Q: What does RPBE//r2SCAN+rVV10 give for the reaction Si-H* + InMe3 → Si-InMe2* + CH4 (ligand exchange on a hydrogen-ended surface) on H-passivated Si(100)-(2×1), each dimer atom bonded to one H (1.18 nm² supercell) (remark: not checked against measurements)?
A: The adsorption energy of the reactant before it reacts (negative values mean binding) is 0.27 eV, the reaction energy from separated reactants to separated products is -0.88 eV, the energy of the adsorbed products relative to the separated reactants, before desorption is -0.66 eV and the desorption energy of the gaseous product is -0.21 eV.

Task: estimate the rev-vdW-DF2//r2SCAN+rVV10 result for the reaction O-Hf(C5H5)(NMe2)2* + O3 → O-Hf(C5H5)(NMe2)(NMeCH2-OOOH)* (oxidant's insertion; following O-H* + HfCp(NMe2)3 → O-Hf(C5H5)(NMe2)2* + HNMe2; the grafted Hf is bonded to one O of the surface) on α-cristobalite SiO2(101) with 4.9 single silanols per nm² (1.63 nm² cell) (remark: not checked against measurements; an electron probably moves on adsorption; the surface has already gained unpaired spins).
Answer: adsorption energy of the reactant before it reacts (negative values mean binding) -0.77 eV